Calculated properties

| Compound | Space group | Functional | E_f [eV/atom] |
|---|---|---|---|
| infinite-layer CaCuO2 | - | DFT-PBE | -1.77 |
| Ag2 Au1 Sn1 | No. 25 | DFT-PBEsol | 0.04 |